crystal, space group, system, theory, remark, result
(100)-oriented Sr2Bi2Se5 surface, No. 62, -, DFT (r2SCAN), "on (100), next to Bi and Se", dissociative chemisorption energy of H2 with fragments on neighbouring sites at the r²SCAN level 1.15 eV
Ca5Co3Si4O16, No. 2, -, r2SCAN+U, -, bulk modulus K 112 GPa
(112)-oriented Zr3Zn surface, No. 139, -, DFT-PBEsol, -, surface energy σ 1.75 J/m2
LiMg15, No. 187, -, DFT (r2SCAN), -, formation energy from the elements -0.01 eV atom⁻¹
Hf5ZrN6, C2/m, -, DFT-PBEsol, -, D_calc 12.88 g/cm³; E_hull (compound itself excluded from the hull) 22 meV per atom; DOS(EF) 0.29 per eV per atom
ScAlCO, No. 166, -, r2SCAN+rVV10, -, electron band mass 0.51 m_0
DyRhBi, No. 189, -, r2SCAN+rVV10, 4f moments left out, total magnetic moment per atom 0.00 μB/atom
VSe2I2, No. 12, -, r2SCAN+D4, -, D_calc 5.12 g/cm³; E_hull (compound itself excluded from the hull) 49 meV per atom
ZrWO4, No. 2, -, hybrid DFT (HSE06), -, theoretical Eg 1.53 eV
ordered Ba0.875Sr0.125WN3, No. 1, -, hybrid DFT (HSE06), -, total magnetic moment per atom 0.00 μB/atom
CaV4O6, No. 63, -, hybrid DFT (HSE06), -, theoretical minimum direct energy gap 0.59 eV
Hf4N5, I4/m, neutral N vacancy, DFT (r2SCAN), -, vacancy-induced change in total magnetic moment 0.00 μB